cadmium chloride (CdCl2) (R-3m), free-standing 2D crystal, 1-layer-thick film / PBE+D3(BJ) (remark: doubtful) / hole mass (harmonic mean over directions): 1.114 m_e
ordered AlP0.4As0.6 (R3m), substitutional lead on the aluminum site (Pb_Al) (site 3 of 5), 1/15 substitution / PBEsol (remark: doubtful: it relaxed to a cell whose proportions differ from the given one's by over 8%) / substitution energy: 2.2 eV
ordered Hf0.5Zr0.5O2 (Cmmm), substitutional copper on the zirconium site (Cu_Zr), 1/4 substitution / HSE06 (remark: doubtful: a hybrid seldom loses a moment, so this one has probably kept a false state from its start) / calculated widest gap near the Fermi level: 4.019 eV / calculated gap between filled and empty levels: 0.000 eV / net spin moment of the cell: 0.012 μB / largest spin moment on one atom: 0.061 μB
Hf4N3(100) slab (I4/mmm), film thickness 6.8 Å / PBE / mean distance to the nearest neighbour: 2.208 Å / distance between the film's outermost nuclei: 4.861 Å / shortest distance between two atoms: 2.139 Å
ordered Hf0.5Zr0.5S2 (C2/m), free-standing 2D crystal, 1-layer-thick film / PBEsol / calculated smallest direct gap: 1.069 eV
ordered In0.5Ga0.5Sb(11-20) slab (P3m1), film thickness 4.5 Å / PBE+D3 / ionization potential: 5.0 eV
antimony telluride (Sb2Te3), neutral tellurium-on-antimony antisite (Te_Sb) in a sheet, 35 atoms per supercell / LAK / work function: 4.2 eV
CaBe2Ge2(100) slab (P4/nmm), film thickness 8.1 Å / PBEsol+D3 (remark: doubtful: it includes the strain energy of another functional's geometry) / surface energy: 1.3 J/m²
HfSnS2Se2 (P2/m), free-standing 2D crystal, 2-layer slab / rVV10 / calculated band gap: 0.0 eV
cuprite-structure silver oxide(111) slab, film thickness 10.7 Å / vdW-DF-C09 (remark: doubtful: it includes the strain energy of another functional's geometry) / surface energy: 0.8 J/m²
AlBNP (P3m1), neutral boron-on-phosphorus antisite (B_P), biaxially strained by -1% in the (0001) plane (ordered-cell indices), supercell of 36 atoms / HSE03 / calculated widest gap near the Fermi level: 1.049 eV / calculated gap between filled and empty levels: 0.000 eV
ordered Si0.5Ge2.5N4 (Pm), neutral vacancy on the germanium sublattice (V_Ge) (site 2 of 5), 28-atom cell, μi = μi(pure element) / PET-OMat-S (machine-learned potential) / defect formation energy: 8.9 eV
ordered Sc0.5In0.5N(110) slab (P4/mmm), film thickness 4.6 Å / LDA (remark: doubtful: it includes the strain energy of another functional's geometry) / surface energy: 1.2 J/m²
CoNiCu (Imm2) / PET-OMat-S (machine-learned potential) / shear modulus (Hill average): 75.27 GPa / Young's modulus (Hill average): 198.2 GPa / Poisson's ratio (Hill average): 0.316 / longitudinal speed of sound in a polycrystal: 5.576 km/s / transverse speed of sound in a polycrystal: 2.890 km/s / elastic Debye temperature: 431.4 K
In2AlP2Sb(100) slab (Imm2), film thickness 4.2 Å / PBEsol / mean distance to the nearest neighbour: 2.452 Å / distance between the film's outermost nuclei: 3.775 Å / shortest distance between two atoms: 2.294 Å
TlGaSeTe, As substituting for Te in a sheet, 11.1% As / PBEsol (remark: doubtful) / work function: 4.8 eV
AuCuSn2(11-20) slab (P-3m1), film thickness 4.3 Å / PET-OMAD-S (machine-learned potential) / surface energy: 0.8 J/m²
CoFe(11-20) slab (R-3m), film thickness 5.0 Å / PBEsol / work function: 4.3 eV
TiSiO4 (Cmmm), (100) surface, 6.3 Å film / PBE / electron affinity: 4.7 eV
H4FeMnO4 (P2/m), free-standing 2D crystal, 1-layer-thick film / LDA (remark: not the ground state) / net moment: 0.6 μB per atom
SnPtS4 (P2/m), sheet, 1 layer / PBE / ionization potential: 6.1 eV
In2GaAsSb2 (Imm2), (010) surface, 20.2 Å film / PBE+D3 (remark: doubtful: it includes the strain energy of another functional's geometry) / surface energy: 0.5 J/m²
RbNaClI (P4mm), (110) surface, 12.9 Å film / SCAN (remark: doubtful: it includes the strain energy of another functional's geometry) / surface energy: 0.1 J/m²
cubic calcium titanate / PBE / calculated widest gap near the Fermi level: 1.896 eV / calculated gap between filled and empty levels: 1.896 eV [observed: CaTiO3 (Pnma): band gap = 3.49 eV]